Calculated properties

- surface reaction CHCCHCHCC* → CCHCHCC* + CH* over Al-terminated D0_23-ZrAl3(110): rev-vdW-DF2 transition-state C–C bond length for the bond being broken 2.32 Å, magnitude of the TS imaginary frequency with the slab atoms held fixed 177 cm⁻¹, q_ads(TS), net Bader charge -5.02 e, zero-point vibrational energy correction to the forward reaction barrier -0.07 eV
- magnesium oxide (MgO), Al incorporated on the Mg sublattice adjacent to Ti incorporated on the Mg sublattice, charge +1, spin 1, about C2v symmetry, nucleus: O with 5 Mg at 2.05 to 2.11 Å and 1 Ti at 2.17 Å, 2.17 Å from the atom with the most spin, mean of 2 alike: r2SCAN on HSE06 geometries (remark: in a test radical the isotropic part was over 25% off the all-electron value) ¹⁷O A_iso -1.97 MHz, anisotropic part b of the ¹⁷O hyperfine interaction (A∥ = a_iso + 2b) -1.57 MHz
- gallium nitride (GaN), Fe incorporated on the Ga sublattice adjacent to the F interstitial, charge -1, spin 5/2, about Cs symmetry, nucleus: Fe with 1 F at 1.95 Å and 4 N at 1.98 to 2.06 Å, part of the defect and with the most spin: PBEsol on HSE06 geometries (remark: transition-metal guests' couplings missed their lab check; the orbital term is left out, and may be large) isotropic component of the ⁵⁷Fe A tensor -12.6 MHz, axial component T of the ⁵⁷Fe hyperfine tensor (A∥ = a_iso + 2T) 0.16 MHz
- amorphous In-Ga-Zn-O (In:Ga:Zn = 3:2:1), In atom (bonded to 5 O; to 6 O without the defect; 2.37 Å from the defect) at an O vacancy (charge +2; the missing O was bonded to 3 In and 1 Ga; nearest metals In at 2.3 Å, In at 2.4 Å, Ga at 2.4 Å, In at 2.5 Å and Ga at 3.7 Å): HSE06 on r2SCAN geometries (remark: such values missed their lab check, which had only other elements; a learned potential made the glass) indium-115 quadrupolar coupling C_Q -378 MHz